According to r²SCAN, tetragonal In1 La2 Zn7 in P4̄m2 has a Tc assuming an effective Coulomb repulsion μ* of 0.10 of 3.4 K and a Tc assuming an effective Coulomb repulsion μ* of 0.16 of 1.7 K. At the r²SCAN level, Sr3Ga2O6 in I4/mmm (at 300 K) shows an upper cut-off frequency enclosing 50% of the integrated spectral thermal conductivity κ(ω) of 79 cm^-1 and an upper cut-off frequency enclosing 90% of the integrated spectral thermal conductivity κ(ω) of 303 cm^-1. According to r²SCAN, monoclinic As2 O6 Ti1 Zn1 in Cm has a highest longitudinal-optic (LO) polar mode frequency of 813 cm^-1. At the r²SCAN level, tetragonal Cr1 Ga1 O6 Pt1 in P4₂nm shows a formation energy per atom of -1.5 eV/atom. According to r²SCAN + spin-orbit coupling, cubic Se1 Zn1 in Fm3̄m (remark: The undoped crystal's own electrons and holes change the coefficient by 10 μV/K or more up to 10²¹ per cm³ at 300 K, up to 10²¹ at 600 K and up to 10²¹ at 900 K, and the second set's often at heavier doping and lower temperature too. Those values hang on the overlap, and on giving electrons and holes the same relaxation time. r2SCAN can close a real gap. HSE06 gives these bands no gap) has a Seebeck coefficient S of the undoped material at 300 K of 41 uV/K, a Seebeck coefficient S of the undoped material at 600 K of 48 uV/K and a Seebeck coefficient S of the undoped material at 900 K of 46 uV/K. At the r²SCAN level, H-type La₂Si₂O₇ (600 K) shows a lattice thermal conductivity (kL) of 1.5 W/(m·K), a kL (no isotope scattering) of 1.5 W/(m·K), a lattice thermal conductivity including grain-boundary scattering (100 nm grains) of 1.3 W/(m·K), a phonon thermal diffusivity of 0.53 mm²/s, a constant-volume volumetric heat capacity ρc_v of 2.78 MJ/(m³ K) and a heat-capacity-weighted phonon–phonon linewidth in per cent of frequency of 4.3. At the HSE06 + spin-orbit coupling level, free carriers (electrons) in orthorhombic H4 Mg1 Rb2 in Pnma shows a largest ratio of power factor to scattering time at 300 K of 12 ×10¹⁰ W/(m K² s), a largest ratio of power factor to scattering time at 600 K of 23 ×10¹⁰ W/(m K² s) and a largest ratio of power factor to scattering time at 900 K of 34 ×10¹⁰ W/(m K² s). At the r²SCAN level, Mg3Ni2Al in Fd-3m shows a total e–ph coupling constant of 0.17, a partial λ of the lowest three phonon branches relative to λ_tot of 7 %, a Tc of 0.00 K, a superconducting critical temperature Tc (anisotropic calculation) of 0.00 K, a phonon-enhanced Sommerfeld coefficient of 6.4 mJ/(K² mol of formula units) and an electronic density of states N(EF) for both spin directions of 0.38 per eV per atom. At the r²SCAN + spin-orbit coupling level, orthorhombic B7 Tb3 W1 in Cmcm (remark: The undoped crystal's own electrons and holes change the coefficient by 10 μV/K or more up to 10²¹ per cm³ at 300 K, up to 10²¹ at 600 K and up to 10²¹ at 900 K, and the second set's often at heavier doping and lower temperature too. Those values, of which some even have their sign reversed, hang on the overlap, and on giving electrons and holes the same relaxation time. r2SCAN can close a real gap. In the DFT code and without spin-orbit coupling, HSE06 gives these bands no gap) shows a Seebeck coefficient along c at zero doping and T = 300 K of -25 uV/K, a Seebeck coefficient along c at zero doping and T = 600 K of -2 uV/K and a Seebeck coefficient along c at zero doping and T = 900 K of 4 uV/K. According to r²SCAN+rVV10, Al5Sb3Te3 in Pmm2 (at 600 K) has a κ-weighted median phonon group velocity for transport along the least conductive direction of 1.2 km/s and a median lifetime of the phonons responsible for heat conduction along the hardest heat-flow direction of 16 ps. According to r²SCAN+U, tetragonal Ba2 F1 Mn1 O3 in P4/nmm (300 K) has a median heat-carrier speed in the most thermally conductive direction of 1.9 km/s and a median heat-carrier lifetime in the most thermally conductive direction of 4.3 ps. At the HSE06 level, free carriers (electrons) in elpasolite Cs₂NaErCl₆ shows a thermopower S with 1e+18 carriers/cm³ at 600 K of -734 uV/K, a thermopower S with 1e+19 carriers/cm³ at 600 K of -536 uV/K, a thermopower S with 1e+20 carriers/cm³ at 600 K of -340 uV/K and a thermopower S with 1e+21 carriers/cm³ at 600 K of -158 uV/K. At the r²SCAN+U level, monoclinic Mn1 O6 P2 in C2/c shows an average on-site force constant of Mn of 144 N/m, an average on-site force constant of P of 1033 N/m and an average on-site force constant of O of 388 N/m. At the r²SCAN+rVV10 and r²SCAN level, tetragonal As4 Be1 Cd1 Sn2 in I4̄ shows a maximum squared thickness-shear coupling factor of 0.0 %, a largest effective transverse piezoelectric coefficient of a clamped film of 0.06 C/m2 and a maximum energy harvesting figure of merit of 0 GPa. According to r²SCAN, monoclinic Cr2 N6 Sr5 in C2/c (300 K) has a lattice thermal conductivity (kL) of 1.4 W/(m·K), a kL (no isotope scattering) of 1.4 W/(m·K), a lattice thermal conductivity including grain-boundary scattering (100 nm grains) of 1.2 W/(m·K), a phonon thermal diffusivity of 0.69 mm²/s, a constant-volume volumetric heat capacity ρc_v of 2.00 MJ/(m³ K) and a heat-capacity-weighted phonon–phonon linewidth in per cent of frequency of 2.6. At the r²SCAN level, trigonal B2 F2 O3 Sn1 in P31m shows a refractive index n⊥ for polarisation normal to c of 1.816 and a refractive index for light polarized along the c axis of 1.783.